First-principles data

DFT-PBEsol run on In4Ga2As3Sb3 (space group P3m1) finished: average volume per atom = 29.5 Å^3/atom
SevenNet-l3i5 (machine-learned potential) run on K3O4F (space group I4/mmm) finished: incompressibility = 20 GPa
hybrid DFT (HSE06) run on Sr2PtAgN (space group P4/mmm) finished: density of states within about 0.2 eV of the Fermi energy = 0.302 states/eV per atom, arithmetic mean of the Voigt and Reuss shear moduli = 34.51 GPa, polycrystalline Young's modulus (Hill) = 88.01 GPa, C11 = 100.4 GPa, C12 = 20.74 GPa, C13 = 40.11 GPa
rVV10+SOC run on NbReS3Se (space group P3m1) finished: magnetization M = 0.04 Bohr magnetons per atom
N12 run on CdTa2O6 (space group Imm2) finished: average electronic part of the relative permittivity = 5.590, directionally averaged long-wavelength refractive index = 2.364
PET-OMAD-S (machine-learned potential) run on VPdNi2Ge2 (space group P4mm), at 15 GPa finished: average volume per atom = 12.2 Å^3/atom
DFT-PBEsol run on rhombohedral CaBaSe2 (space group R-3m, #166) finished: calculated band gap = 1.68 eV
hybrid DFT (HSE06) run on Sc3HgGa2 (space group P4/mmm) finished: average volume per atom = 19.7 Å^3/atom
MACE-MPA-0 (machine-learned potential) run on trigonal Hg3Cd3S4Se2 (space group P3m1, #156) finished: C44 = 11.67 GPa, ν_VRH = 0.365, polycrystalline longitudinal elastic wave velocity v_l = 3.231 km s⁻¹, speed of sound (shear waves, polycrystal) = 1.488 km s⁻¹, Debye temperature from elastic constants = 164.4 K
OFR2 run on Zr6NiGa2 (space group P-62m) finished: average volume per atom = 19.5 Å^3/atom
DFT (LDA) run on rhombohedral Zn3CdSe3Te (space group R3m, #160) finished: lowest zone-centre optic mode frequency (negative when imaginary) = 54.19 cm-1
MS0 run on tetragonal ZnNa2SiTe4 (space group I-4, #82) finished: calculated band gap = 2.26 eV